## RhCoZnSn in F-43m
HISS results
net magnetization: 0.40 μB per atom

## Nb$_3$Zr$_3$C$_2$N$_4$ in P4mm
DFT-r2SCAN results
unit-cell parameter a: 3.196 Å
lattice parameter c: 13.63 Å

## Al$_2$Ag$_2$Ba in P4/nmm
WC results
D(E) averaged from about 0.2 eV below to about 0.2 eV above E$_F$: 0.671 states/eV per atom

## SrV2O6 in C2/c, (001) surface, 5.6 Å film
DFT-PBEsol results
electron affinity χ: 5.33 eV